## HfZrO4 (Pc), Fe on Hf's site, polar orthorhombic phase, Hf and Zr in alternate (001) planes, charge -1, spin 5/2, about C1 symmetry, nucleus: Zr with 7 O at 2.02 to 2.29 Å, 3.59 Å from the atom with the most spin
r²SCAN on HSE06 geometries results
spin density integrated over the atom's Voronoi cell: 0.009 electrons